Computed values

formula & symmetry & system & method & quasiparticle weight Z at the Fermi level by G0W0 from r2SCAN & narrowing of the bands at the Fermi level by G0W0 from r2SCAN [%] & occupied bandwidth by G0W0 from r2SCAN [eV] \\
\hline
Sb3O5F4 & C2/c, #15 & start: r²SCAN & G0W0 from r²SCAN & 0.59 & -7 & 1.55 \\
Ir2Al3 & Immm, #71 & start: r²SCAN & G0W0 from r²SCAN & 0.74 & -6 & 12.12 \\